Task: estimate the PBEsol on r²SCAN geometries result for sodium diffusion by exchange with a vacancy in Mo [No. 229] (Mo-site substitutional–vacancy pair, vacancy also on the Mo site) (remark: the same calculation in r2SCAN missed its lab check on differences between solutes).
Answer: activation energy of diffusion with equilibrium vacancies 4.00 eV and activation energy of diffusion at a fixed vacancy concentration 1.01 eV

Task: estimate the HSE06 (partly with r²SCAN force constants) + T-matrix and Boltzmann transport result for the oxygen monovacancy (V_O) in monoclinic HfO2 (fourfold-coordinated O site, neutral, directionally averaged) (remark: the same calculation in r2SCAN missed its lab check; the host's anharmonic force constants fit less well than usual; a lower structure may have been missed; this charge state may not be the stable one).
Answer: lattice thermal conductivity at 300 K (1e17 defects/cm³) 13.1 W/(m K), lattice thermal conductivity at 300 K (1e18 defects/cm³) 13.0 W/(m K), lattice thermal conductivity at 300 K (1e19 defects/cm³) 13.0 W/(m K), lattice thermal conductivity at 300 K (1e20 defects/cm³) 12.3 W/(m K) and lattice thermal conductivity at 300 K (1e21 defects/cm³) 9.06 W/(m K)